{"compound": "tetragonal Li3 Zn1", "space_group": "No. 139", "method": "r2SCAN", "lowest optical phonon at the zone centre (negative if imaginary) [cm⁻¹]": 168.9}
{"compound": "rhombohedral Bi2 Ir1 Li1 O6", "space_group": "No. 146", "system": "biaxially strained by -2.4% in the (11-20) plane", "method": "r2SCAN", "lowest optical phonon at the zone centre (negative if imaginary) [cm⁻¹]": 90.80}
{"compound": "cubic Cd1 Pd7", "space_group": "No. 225", "method": "r2SCAN", "lowest optical phonon at the zone centre (negative if imaginary) [cm⁻¹]": 91.32}
{"compound": "cubic Ga1 Ir2 Mn1", "space_group": "No. 225", "method": "r2SCAN", "lowest optical phonon at the zone centre (negative if imaginary) [cm⁻¹]": 145.2}
{"compound": "tetragonal Bi2 Mg1 Rb2 Sr1", "space_group": "No. 115", "system": "keeping the Cs2SrMgBi2 lattice", "method": "LDA", "lowest optical phonon at the zone centre (negative if imaginary) [cm⁻¹]": 44.56}
{"compound": "rhombohedral Ba2 Br3 H3 O3 Sr1", "space_group": "No. 146", "system": "uniaxially strained by +1% along [11-20]", "method": "PBEsol", "lowest optical phonon at the zone centre (negative if imaginary) [cm⁻¹]": 38.48, "mean electronic relative permittivity": 3.338, "long-wavelength refractive index (mean over directions)": 1.827}
{"compound": "trigonal ordered Cd0.5Zn0.5S0.5Se0.5", "space_group": "No. 156", "system": "biaxially strained by -2.4% in the (0001) plane", "method": "Stillinger-Weber (force field)", "lowest optical phonon at the zone centre (negative if imaginary) [cm⁻¹]": 40.41}
{"compound": "CdSnS2", "space_group": "C2/m", "system": "+1.2% biaxial strain in the (001) plane", "method": "PBEsol", "lowest optical phonon at the zone centre (negative if imaginary) [cm⁻¹]": 62.32}